(CH3)2NNH2(ads) → N(CH3)2(ads) + NH2(ads) on Cl-covered Ru(0001), initial Cl coverage 5.9 atoms nm⁻², A = 1.02 nm² by harmonic transition-state theory on r²SCAN+rVV10//rev-vdW-DF2 (remark: the same calculation in rev-vdW-DF2 missed its lab check on clean surfaces' barriers; any barrier to entering the layer is left out; may be too fast, as any rise to the separated fragments isn't counted) -> log10 of the reaction probability per collision from the gas (300 °C, if the layer doesn't block it) 0.0
reaction Ir(MeCp)(cod)* → Ir(cyclo[C(CH2)CHCHCHCH])(cod)* + H* on Ir(111) precovered with 5.0 O per nm², 1.61 nm² cell, cod: 1,5-cyclooctadiene by harmonic transition-state theory on RPBE//rev-vdW-DF2 (remark: any barrier to entering the layer is left out; may be too fast, as any rise to the separated fragments isn't counted) -> log10 of the reaction probability per collision from the gas (300 °C, if the layer doesn't block it) -15.0
MoO2Cl2(ads) → MoO2Cl(ads) + Cl(ads) on Mo(321) at an Al precoverage of 5.4 nm⁻², A = 1.11 nm² by harmonic transition-state theory on r²SCAN+rVV10//rev-vdW-DF2 (remark: the same calculation in rev-vdW-DF2 missed its lab check on clean surfaces' barriers; may be too fast, as any rise to the separated fragments isn't counted) -> log10 of the reaction probability per collision from the gas (300 °C) 0.0
the reaction (CH3)2NNH2* → N(CH3)2* + NH2* on Rh(111) precovered with 6.0 Cl per nm², 1.01 nm² cell by harmonic transition-state theory on optB88-vdW//rev-vdW-DF2 (remark: the same calculation in rev-vdW-DF2 missed its lab check on clean surfaces' barriers; the layer rearranges into a higher form than its reference, and a lower one may exist; any barrier to entering the layer is left out; may be too fast, as any rise to the separated fragments isn't counted) -> log10 of the reaction probability per collision from the gas (300 °C, if the layer doesn't block it) 0.0